DFT results

gas-phase dissociative electron attachment e⁻ + Mo(EtCp)H2 → MoH2⁻ + EtCp
functional: r2SCAN-D4//ωB97X-D3(BJ)
remark: not checked against measurements
E_th (thermochemical, 0 K): 2.24 eV

Si on the Ni sublattice at the Σ9 (221)[1-10] symmetric tilt GB of CsCl-ordered NiAl, preferred segregation site, areal solute density 1/0.74 nm⁻²
functional: r²SCAN
nearest Ni neighbour distance from the Si solute: 2.26 angstrom
nearest Al neighbour distance from the Si solute: 2.52 angstrom
net atomic charge of the Si solute (Bader): -1.23 e
silicon solute atomic volume from Voronoi analysis: 12.6 Å³